Calculations on Ba2ZnAsBi in P2_1/m, No. 11 with HSE yield a mean distance from Bi to its 2 nearest neighbours of 2.796 Å.

With GGA-PBEsol, we obtain for ScBiS2 in C2/c, No. 15 a mean distance from Bi to its 2 nearest neighbours of 2.757 Å.

With HSE06+D3, we obtain for BiSbP2S2 in P1 a mean distance from Bi to its 2 nearest neighbours of 2.624 Å.